Simulation summary

According to r2SCAN with the gap of HSE06, with independent particles, Ti3Sn7O20 (Cmmm, No. 65) has a highest principal refractive index n_max (633 nm) of 2.22.